Calculated properties

Within HSE06 hybrid DFT, a substitutional Li impurity at the Ga site in ordered Ga$_{0.125}$Al$_{0.875}$N in #8 (alloy with ordered site occupancies) (remark: the host's gap may be too narrow) is found to have a trap level E$_{t}$ − E$_{v}$ (0/1+) of 0.43 eV, a trap depth E$_{c}$ − E$_{t}$ (0/1+) of 4.80 eV, a trap level E$_{t}$ − E$_{v}$ (1−/0) of 1.03 eV, a trap depth E$_{c}$ − E$_{t}$ (1−/0) of 4.20 eV, a trap level E$_{t}$ − E$_{v}$ (2−/1−) of 1.78 eV and a trap depth E$_{c}$ − E$_{t}$ (2−/1−) of 3.45 eV.
A substitutional Sb impurity at the Al site in ordered Ga$_{0.75}$Al$_{0.25}$P in #215 (alloy with ordered site occupancies) was studied in G₀W₀@r2SCAN + r2SCAN relaxation energies (remark: not converged with the cell's size; not checked against measurements), where its trap level E$_{t}$ − E$_{v}$ (1+/2+) equals 1.25 eV and its trap level E$_{t}$ − E$_{v}$ (0/1+) equals 1.63 eV.
A substitutional Cu impurity at the C site in Si$_{2}$CN$_{4}$ in #41 was studied in HSE06 hybrid DFT (remark: less sure for a partly filled d or f shell; the host's gap may be too narrow; this method missed its lab check), where its trap level E$_{t}$ − E$_{v}$ (2−/1−) equals 3.30 eV and its trap depth E$_{c}$ − E$_{t}$ (2−/1−) equals 2.48 eV.
Within r2SCAN+rVV10+SOC, Nb on W's site beside C on S's site in free-standing monolayer 2H-WS2 (remark: such values missed their lab check) is found to have a trap level E$_{t}$ − E$_{v}$ (0/1+) of -0.36 eV, a trap depth E$_{c}$ − E$_{t}$ (0/1+) of 2.07 eV, an ε(+1/0) vs. vacuum of -6.08 eV, a trap level E$_{t}$ − E$_{v}$ (1−/0) of 0.50 eV, a trap depth E$_{c}$ − E$_{t}$ (1−/0) of 1.21 eV and an ε(0/-1) vs. vacuum of -5.22 eV.
Within DD-RSH-CAM, W in an interstitial position in zinc-blende ZnS (remark: a lower state may be missing; spin-orbit coupling matters here, and is left out; less sure for a partly filled d or f shell; this method missed its lab check) is found to have a trap level E$_{t}$ − E$_{v}$ (2+/3+) of 1.51 eV, a trap depth E$_{c}$ − E$_{t}$ (2+/3+) of 2.58 eV, a trap level E$_{t}$ − E$_{v}$ (1+/2+) of 2.38 eV, a trap depth E$_{c}$ − E$_{t}$ (1+/2+) of 1.71 eV, a trap level E$_{t}$ − E$_{v}$ (0/1+) of 3.25 eV and a trap depth E$_{c}$ − E$_{t}$ (0/1+) of 0.85 eV.
Within r2SCAN with HSE06 band edges + a polaron self-interaction correction, a substitutional Ce impurity at the Ge site in alpha-quartz GeO$_{2}$ (remark: less sure for a partly filled d or f shell; the host's gap may be too narrow; not checked against measurements) is found to have a trap level E$_{t}$ − E$_{v}$ (0/1+) of 1.54 eV and a trap depth E$_{c}$ − E$_{t}$ (0/1+) of 3.95 eV.
A substitutional N impurity at the O site in ordered Hf$_{0.5}$Zr$_{0.5}$O$_{2}$ in #7 (at an O site coordinated by 2 Hf and 1 Zr (mean distance 2.11 Å), magnetic moment 1 μB in charge state +2 and 0 μB in charge state +1, metastable configuration in charge state +1) was studied in r2SCAN meta-GGA (remark: this method missed its lab check), where its trap level E$_{t}$ − E$_{v}$ (1+/2+) equals 1.36 eV and its trap depth E$_{c}$ − E$_{t}$ (1+/2+) equals 3.10 eV.
Within DD-PBE0 on r2SCAN geometries, Ag interstitial in a-HfSiO$_{4}$ (average of the lowest-energy sites of the cells) (remark: not checked against measurements; a learned potential made the glass) is found to have a trap level E$_{t}$ − E$_{v}$ (1+/2+) of 1.41 eV and a trap level E$_{t}$ − E$_{v}$ (1−/1+) of 5.35 eV.
Within r2SCAN+rVV10 on r2SCAN geometries, a single Au impurity atom in fluorosilicate glass (FSG) (SiOF) with 7% F (average of the lowest-energy sites of the cells) (remark: not checked against measurements; the glass is a bond-switching model; inside a band) is found to have a trap level E$_{t}$ − E$_{v}$ (1+/2+) of -0.87 eV.
A substitutional Re impurity at the Ca site in CaF$_{2}$ in #225 was studied in DD-RSH-CAM (remark: spin-orbit coupling matters here, and is left out; less sure for a partly filled d or f shell; the host's gap may be too wide), where its trap level E$_{t}$ − E$_{v}$ (3−/2−) equals 11.89 eV, its trap depth E$_{c}$ − E$_{t}$ (3−/2−) equals 1.45 eV, its trap level E$_{t}$ − E$_{v}$ (4−/3−) equals 12.62 eV and its trap depth E$_{c}$ − E$_{t}$ (4−/3−) equals 0.73 eV.
The complex formed by a substitutional B impurity at the Si site and a substitutional Ge impurity at the Si site in α-quartz SiO$_{2}$ in #154 (total magnetic moment 1 μB for q = 0 and 0 μB for q = -1) was studied in HSE06 hybrid DFT, where its trap level E$_{t}$ − E$_{v}$ (1−/0) equals 1.88 eV and its trap depth E$_{c}$ − E$_{t}$ (1−/0) equals 5.95 eV.
Si on S's site in Ge4SeS3 in P-1 (an ordered alloy, on the 2i site with 3 Ge neighbours at a mean 2.44 Å) was studied in HSE06 hybrid DFT, where its trap level E$_{t}$ − E$_{v}$ (2−/0) equals 0.69 eV and its trap depth E$_{c}$ − E$_{t}$ (2−/0) equals 0.95 eV.
F in an interstitial position in bixbyite In$_{2}$O$_{3}$ was studied in DD-RSH-CAM (remark: a lower state may be missing; the guest may have taken a host atom's site; the host's gap may be too wide; this method missed its lab check), where its trap level E$_{t}$ − E$_{v}$ (1−/1+) equals 2.31 eV and its trap depth E$_{c}$ − E$_{t}$ (1−/1+) equals 1.37 eV.
Within r2SCAN meta-GGA, the complex formed by a substitutional Mg impurity at the Si site and the C vacancy in 4H-SiC (most stable configuration of each charge state) (remark: not checked against measurements) is found to have a trap level E$_{t}$ − E$_{v}$ (1−/0) of 1.81 eV, a pressure dependence of the (0/-1) level above E$_{V}$, d(E$_{T}$ − E$_{V}$)/dP of 1 meV/GPa and a pressure coefficient of E$_{C}$ − ε(0/-1) of 1 meV/GPa.
Within HISS, a B-vacancy complex in Ge-I (total magnetic moment 1 μB for q = -2 and 0 μB for q = -3) (remark: the pair isn't bound at some charges; this method missed its lab check) is found to have a trap level E$_{t}$ − E$_{v}$ (3−/2−) of 0.83 eV and a trap depth E$_{c}$ − E$_{t}$ (3−/2−) of 0.24 eV.
Within PBEsol on r2SCAN geometries, Co interstitial in a-Zn$_{2}$SiO$_{4}$ (average of the lowest-energy sites of the cells) (remark: not checked against measurements; a learned potential made the glass; charge or spin leaves the guest in some cells; inside a band) is found to have a trap level E$_{t}$ − E$_{v}$ (1−/0) of 2.81 eV.
Within HISS, Cu on Ti's site in tetragonal SrTiO3 in I4/mcm (net spin 2 μB at charge -1 and 1 μB at charge -2) (remark: depends on the cell's size; may include a distortion of the host itself; this method missed its lab check) is found to have a trap level E$_{t}$ − E$_{v}$ (2−/1−) of 1.39 eV and a trap depth E$_{c}$ − E$_{t}$ (2−/1−) of 2.66 eV.
an adatom of Fe on free-standing monolayer h-BN was studied in rev-vdW-DF2 (remark: such values missed their lab check), where its trap level E$_{t}$ − E$_{v}$ (0/1+) equals 0.78 eV, its ε(+1/0) vs. vacuum equals -5.19 eV, its trap level E$_{t}$ − E$_{v}$ (1−/0) equals 3.90 eV and its ε(0/-1) vs. vacuum equals -2.08 eV.
The complex formed by a substitutional La impurity at the Hf site and a substitutional Ta impurity at the Hf site in monoclinic HfO$_{2}$ (most stable configuration of each charge state) was studied in HSE06 hybrid DFT (remark: its two charges lie on unlike sites or axes; not checked against measurements), where its trap level E$_{t}$ − E$_{v}$ (0/1+) equals 0.60 eV, its pressure dependence of the (+1/0) level above E$_{V}$, d(E$_{T}$ − E$_{V}$)/dP equals -6 meV/GPa and its pressure coefficient of E$_{C}$ − ε(+1/0) equals 6 meV/GPa.
Within HSE06 hybrid DFT, a substitutional Ge impurity at the Se site in ordered Mg$_{0.5}$Zn$_{0.5}$Se in #115 (alloy with ordered site occupancies) (remark: a charge may not be stable; the host's gap may be too narrow) is found to have a trap level E$_{t}$ − E$_{v}$ (1+/2+) of 0.85 eV, a trap depth E$_{c}$ − E$_{t}$ (1+/2+) of 2.09 eV, a trap level E$_{t}$ − E$_{v}$ (0/1+) of 1.03 eV and a trap depth E$_{c}$ − E$_{t}$ (0/1+) of 1.92 eV.
Pt replacing one P atom in isolated phosphorene was studied in r2SCAN+rVV10 (remark: the same atoms are lower as another defect; such values missed their lab check), where its trap level E$_{t}$ − E$_{v}$ (0/1+) equals -0.21 eV, its trap depth E$_{c}$ − E$_{t}$ (0/1+) equals 1.24 eV, its ε(+1/0) vs. vacuum equals -5.40 eV, its trap level E$_{t}$ − E$_{v}$ (1−/0) equals 0.68 eV, its trap depth E$_{c}$ − E$_{t}$ (1−/0) equals 0.35 eV and its ε(0/-1) vs. vacuum equals -4.51 eV.
Within r2SCAN with HSE06 band edges + a polaron self-interaction correction, a substitutional Ba impurity at the Al site in MgAl$_{2}$O$_{4}$ spinel (remark: the host's gap may be too narrow; this method missed its lab check) is found to have a trap level E$_{t}$ − E$_{v}$ (1−/0) of 2.27 eV and a trap depth E$_{c}$ − E$_{t}$ (1−/0) of 4.91 eV.
Within dielectric-dependent range-separated hybrid r2SCAN, Mo on W's site in free-standing monolayer WSe2 (2H) under 2% biaxial compression (remark: a charge is only barely stable; such values missed their lab check) is found to have a trap level E$_{t}$ − E$_{v}$ (1−/0) of 2.63 eV, a trap depth E$_{c}$ − E$_{t}$ (1−/0) of 0.04 eV and an ε(0/-1) vs. vacuum of -3.07 eV.
Interstitial Fe in trigonal Te in P3121 was studied in r2SCAN+rVV10 with HSE06 band edges (remark: an unsure finite-size correction; a lower state may be missing; spin-orbit coupling matters here, and is left out; less sure for a partly filled d or f shell; a charge may not be stable; this method missed its lab check), where its trap level E$_{t}$ − E$_{v}$ (1+/2+) equals 0.08 eV and its trap depth E$_{c}$ − E$_{t}$ (1+/2+) equals 0.53 eV.